Calculated properties

Crystal; Space group; Case; Method; Remark; Result
FeSi-type cobalt monosilicide; -; point defect Ge_Si; r2SCAN; "a doubtful electronic state; not checked against measurements"; "lowest principal value of the elastic dipole (positive if it expands the crystal) 4.0 eV; middle principal value of the elastic dipole (positive if it expands the crystal) 4.0 eV; highest principal value of the elastic dipole (positive if it expands the crystal) 4.9 eV"
β-silicon carbide; -; point defect Pb_C, defect charge q = 0, n_def = 1 × 10^20 cm^-3, T = 300 K, RTA solution; HSE06 (partly with r²SCAN force constants) + T-matrix and Boltzmann transport; the same calculation in r2SCAN missed its lab check; "phonon frequency (below which 50% of the heat is carried) 6.0 THz; phonon mean free path (below which 50% of the heat is carried) 110 nm"
the aqueous cleavage of the Si-O bond of Si(OSiH3)2(CH3)-OSiH3 (a cluster model of a low-k organosilicate) by water (helped by H2SO4); -; 3 further explicit waters, etchant at 1 mol/L, its parts already together, associative path; B3LYP-D4/C-PCM; this method missed its lab check; Gibbs energy rise at 25 °C (between the two points that set ωB97M-V's barrier) 85.3 kJ/mol
Si(111) covered by 1 ML F (one per top Si atom); -; etch step (*Si)3SiF + CF3(g) → (*Si)2SiF(CF3) + *Si• (CF3• breaking the Si-Si back bond), in-plane supercell area: 1.15 nm2; HSE06-D3(BJ)//r²SCAN+rVV10 with a CCSD(T) cluster correction; "this method missed its lab check on barriers; semilocal DFT tends to lower or remove radicals' barriers"; "activation barrier (from the adsorbed state) 1.02 eV; transition-state energy (relative to the separated reactants) 0.90 eV; overall barrier (largest rise from any state to a later one) 1.02 eV"
MoO* dissociation to Mo* and O* on Mo(110) at a preadsorbed C coverage of 7.1 nm⁻²; -; periodic surface cell of 1.12 square nanometres; r²SCAN+rVV10//rev-vdW-DF2; "this method puts whole depositions too far uphill; the surface itself rearranges; the layer rearranges into a higher form than its reference, and a lower one may exist; the layer rearranges into a lower form than its reference; the layer has a lower arrangement that the search missed; the search may have missed a lower arrangement of the layer; may include a further rebuilding of the surface"; reaction energy (each species adsorbed separately) -0.18 eV
the aqueous cleavage of the Si-Si bond of SiH2(SiH3)-SiH3 (a cluster model of silicon) by F⁻ with NH4⁺; -; 3 further explicit waters, etchant at 1 mol/L, its parts already together, associative path; DLPNO-CCSD(T)/CBS//B3LYP-D4 plus ωB97M-V/SMD solvation; this method missed its lab check; "Gibbs energy barrier at 25 °C (largest rise from the reactants or any minimum reached first) 123.6 kJ/mol; log10 of the Eyring rate per bond in s⁻¹ (25 °C, 1 mol/L of preassociated etchant) -8.9"
cubic W (tungsten); Im-3m; hop of a single Ir impurity into an adjacent W vacancy, d = 2.74 Å, Δ(x, y, z) = (0.5, 0.5, 0.5) in fractional coordinates; RPBE; not checked against measurements; energy barrier 1.09 eV
the gas-phase oxidative addition CuI + NH3 → CuH(NH2)I; -; -; ωB97X-D3(BJ); -; "activation entropy at 298 K and 1 bar (from separated reactants, triplet path) -114.4 J/(mol K); zero-point contribution to the activation enthalpy (from separated reactants, triplet path) -14.5 kJ/mol"
an isolated pair of neutral Lu and W atoms; -; lowest electronic state found, relative to the separate atoms; scalar-relativistic r²SCAN; not checked against measurements; "interaction energy (0.4 Å apart) 9988.7 eV; interaction energy (0.45 Å apart) 6952.2 eV; interaction energy (0.5 Å apart) 4899.6 eV; interaction energy (0.6 Å apart) 2498.8 eV; interaction energy (0.7 Å apart) 1333.3 eV; interaction energy (0.8 Å apart) 750.1 eV"
the gas-phase ion-pair formation e⁻ + HfCl3(OPh) → HfCl2(OPh)⁺ + Cl⁻ + e⁻; -; -; PBE0-D3(BJ)//ωB97X-D3(BJ); not checked against measurements; thermochemical threshold energy at 0 K 8.81 eV
reactant complex for gas-phase oxidative addition of H2O to Co(CO)2(NO) to give CoH(OH)(CO)2(NO); -; singlet spin state; r²SCAN-D4//ωB97X-D3(BJ); "not checked against measurements; spin-contaminated"; enthalpy at 298 K relative to the separated reactants -58.6 kJ/mol
wz-GaN; -; (0001) thin film under 0% biaxial strain; r²SCAN+rVV10; not checked against measurements; "lattice constant a 3.177 Å; lattice constant c 5.174 Å"
ZrO2; P42/nmc; interstitial W; r2SCAN; "the spin is unsure; a lower state may be missing; this charge state isn't settled"; local moment on the W atom (charge +5, in its PAW sphere) 0.62 μB
clean Cu2O(111) surface; -; ordered monolayer of the carboxylic acid C13H23F3O2 (R-COOH → RCOO* + H*, R = 12,12,12-trifluorododecyl, H* on a surface anion); BEEF-vdW on rev-vdW-DF2 geometries; "this kind of calculation missed its lab check; a non-stoichiometric surface may be more stable; at one density or more, protons moved, so the layer isn't quite the equation's product; at one density or more, includes a rearrangement of the surface"; packing density with the lowest energy per molecule (out of 2.15 and 3.23) 3.23 molecules/nm²
reaction TaCl* → Ta* + Cl* on N-terminated ε-TaN(10-11); -; -; RPBE//rev-vdW-DF2; this method puts whole depositions too far uphill; reaction energy (each species adsorbed separately) 0.77 eV
substitutional O at a lattice site 4.5 Å below the stepped Rh(211) surface; -; O displaced from the lattice site after relaxation; rev-vdW-DF2; -; "height of O above the clean surface's top atoms -3.61 Å; displacement of O from the lattice site 0.99 Å; distance from O to the nearest Rh 1.99 Å; Bader charge of O -0.75 e; largest displacement of a host atom 0.06 Å"
cubic Nb (niobium); Im-3m; suspended 1.73 nm diameter [111]-oriented nanowire, 37-atom repeat unit; RPBE on rescaled r²SCAN geometries; this method missed its lab check on elements' work functions; work function 4.04 eV
the gas-phase dissociative ionization e⁻ + Pd(PMe3) → Pd⁺ + PMe3 + 2 e⁻; -; -; CCSD(T)//ωB97X-D3(BJ); not checked against measurements; thermochemical threshold energy at 0 K 10.39 eV
monoclinic gallium oxide; -; point defect V_Ga, Ga site with O coordination number 4 and average bond distance 1.84 Å, supercell moment 2 μB for charge -1, 1 μB for charge -2, metastable atomic arrangement for charge -2; HISS + one-dimensional multiphonon theory with HSE06 coupling; "one charge is never the lowest (negative U); the host also self-traps holes; from an extrapolated curve; other routes probably dominate; such values missed their lab check badly, and real capture can be far faster"; direct multiphonon capture cross-section at 300 K (hole capture at charge -2) 1.6e-18 cm²
single H-for-Mo substitution 5.0 Å under the terminating Si plane of tetragonal MoSi2(112); -; H sits at the side of the vacancy, whose formation is included; BEEF-vdW on rescaled rev-vdW-DF2 geometries; the same calculation in rev-vdW-DF2 missed its lab check on pure metals; substitution energy (H taken from gaseous ½ H2, Mo returned to solid Mo) 4.24 eV
rutile TiO2 with 4 F for O and 1 Ti vacancy in 8 formula units; -; lowest arrangement found, stress-free, space group C2/m, the ideal rutile cell's axes a ≤ b; PBEsol; the same calculation in PBEsol on the r2SCAN+rVV10 structure missed its lab check; "optical permittivity along a 5.80; optical permittivity along b 5.80; optical permittivity along c 6.36"
tetragonal Al3Ta (tantalum trialuminide); I4/mmm; (101) slab, outer planes as cut: Al/Al/Ta/Al at depths of 0.0/0.9/1.8/2.6 Å, axes: 3.8 × 3.8 × 8.6 Å; optB88-vdW//rev-vdW-DF2; not checked against measurements; surface energy (at mid-range chemical potentials) 1.8 J/m2
silylated SiO2 (α-cristobalite, (101) face) with 2.4 –OSi(CH₃)₃ and 2.4 residual OH per nm²; -; "surface Si atom (bonded to O and 2 C, and to O of the adsorbate; 1.3 Å below the adsorbate-free surface's top heavy atom) beside reacted N2O (turned into CH3N2O (with CH3 from the slab, on Si)), at a coverage of 0.61/nm²"; r²SCAN+rVV10; "one of several forms of this termination; other products may be lower"; "bond length Si-O 1.64 Å; bond length Si-C 1.85 Å; bond length Si-O (to the adsorbate) 1.69 Å"
polar o-HfO2 co-doped on the cation sublattice with Gd (12.5%) and Ta (12.5%); -; zero external stress, one Hf24Gd4Ta4O64 SQS supercell, one domain, index 1 for the long axis and 3 for the polar axis, pointing along P relative to fluorite; PBEsol; not checked against measurements; "piezoelectric constant d33 -2.7 pm/V; piezoelectric constant d31 -3.7 pm/V; piezoelectric constant d32 -1.7 pm/V; piezoelectric constant d15 -3.2 pm/V; piezoelectric constant d24 9.2 pm/V; piezoelectric constant d33,f of a clamped film (along c) -4.44 pm/V"